Calculated properties

We ran r²SCAN+SOC on ScHfZn2 (space group P4/mmm) and found that its N(E) within ~0.2 eV of E_F is 0.702 states/eV per atom and its average v_F is 3.096 10⁵ m/s.

When La2Sb (space group P4/nmm) is calculated with BLYP, the N(E) within ~0.2 eV of E_F is 1.252 states/eV per atom.

We ran LDA on a sheet of TaMo2S3Se3 (space group Cm) (2 layers) and found that its N(E) within ~0.2 eV of E_F is 0.390 states/eV per atom.

When Cr₄Ni (space group Fmmm) is calculated with PBEsol, the N(E) within ~0.2 eV of E_F is 0.872 states/eV per atom.

We ran LDA on IrPd₅ (space group P6̄m2) and found that its N(E) within ~0.2 eV of E_F is 1.975 states/eV per atom.

We ran PBEsol on a (110)-oriented surface of CdSe₂Sn (space group P4/mmm) (d_slab = 8.7 Å) and found that its N(E) within ~0.2 eV of E_F is 0.137 states/eV per atom.

We ran HSE12s on a (111)-oriented surface of AlY₃ (space group Pm3̄m) (d_slab = 10.9 Å) and found that its N(E) within ~0.2 eV of E_F is 1.042 states/eV per atom.

When TaCu (space group P4/nmm) is calculated with HSE03, the N(E) within ~0.2 eV of E_F is 0.648 states/eV per atom and the average v_F is 5.299 10⁵ m/s.

When a (110)-oriented surface of CoMoTiV (space group F4̄3m) (d_slab = 10.5 Å) is calculated with HISS, the N(E) within ~0.2 eV of E_F is 0.451 states/eV per atom.

We ran r2SCAN on a (101̄0)-oriented surface of GeMg₂ (space group P6̄2m) (d_slab = 18.5 Å) and found that its N(E) within ~0.2 eV of E_F is 0.172 states/eV per atom.

When a (11-20) film of IrCo2Ni (about 8 Å thick, with Ru for the outermost Co) is calculated with r2SCAN (remark: doubtful: this method may have relaxed the cell to another structure than the given one), the N(E) within ~0.2 eV of E_F is 0.811 states/eV per atom, the spin polarization near the Fermi level is -32.93 % and the largest local magnetic moment (spin contribution) is 2.053 μ_B.

When a (110)-oriented surface of In₅SrY₄ (space group P4/mmm) (d_slab = 10.6 Å) is calculated with r2SCAN, the N(E) within ~0.2 eV of E_F is 0.625 states/eV per atom.

When the (110) surface of YAg2Al (space group Fm-3m) (4.8 Å film) is calculated with LDA, the N(E) within ~0.2 eV of E_F is 0.675 states/eV per atom.

We ran BEEF-vdW on a (010)-oriented surface of PdTa₅ (space group Cmmm) (d_slab = 13.5 Å) and found that its N(E) within ~0.2 eV of E_F is 1.115 states/eV per atom.

We ran LDA on a free-standing 2D crystal of MnTe₆Ti₂ (space group C2/m) (thickness 1 layer) and found that its N(E) within ~0.2 eV of E_F is 0.472 states/eV per atom, its spin polarization near the Fermi level is 11.72 % and its largest local magnetic moment (spin contribution) is 3.449 μ_B.

We ran mBEEF on Cu₂Sc₂Zn (space group P4/mbm) and found that its N(E) within ~0.2 eV of E_F is 0.883 states/eV per atom.